With r2SCAN, we obtain for the (102) facet of Hf1 N3 Zr5 (C2/m, No. 12) a surface energy γ of 1.80 J/m2.

With r2SCAN, we obtain for KZnAs (P4/nmm) an E_f of -0.56 eV atom⁻¹.

With r2SCAN, we obtain for PtCu2Zn (P4/mmm) an average formation energy E_f for a vacancy set of 1.12 eV.

With r2SCAN+rVV10, we obtain for Ga2 Hg1 O4 (Fd-3m, No. 227) an atomic volume of 11.6 Å3/atom.

With DEVSIM, from AMSET on HSE06's bands, we obtain for SrZr2O5 (Pnma) (carriers: electrons, level: amset-hse06, length: 16, thickness: 5, oxide: 1, gates: 2, supply: 0.7, off: -8) a nFET on-current I_on of 209 μA/μm.

With r2SCAN+rVV10, we obtain for the (211) facet of In2 Sn1 Te1 (I-42d, No. 122) a surface energy γ of 0.51 J/m2.

With r2SCAN, we obtain for Sn2 Te5 (C2/m, No. 12) a shear modulus of 9 GPa and a Young modulus of 23 GPa.

Calculations on Nd2 Pt1 Si2 (C2/m, No. 12) with r2SCAN yield an E_f of -1.06 eV atom⁻¹.

With HSE06, we obtain for CaBiCrO5 (Pbca) a calculated direct band gap of 2.16 eV.

With r2SCAN, we obtain for the (001) facet of Cd1 Cu2 S3 Se1 Sn1 (Cm, No. 8) a surface energy γ of 0.31 J/m2.

With HSE06, we obtain for Bi1 In1 O4 (P2/c, No. 13) a calculated direct band gap of 1.11 eV and a calculated E_gap with SO coupling of 1.15 eV.

With r2SCAN, we obtain for Ca2ZrSi4O12 (P21/m) a magnetic moment of 0.00 μB per atom.